First-principles data

triclinic NaAt·2H2O (space group P-1) by r²SCAN + SOC => valence spin splitting 0.00 meV, valence spin splitting coefficient α 0.00 eV Å, conduction spin splitting 0.00 meV, conduction spin splitting coefficient α 0.00 eV Å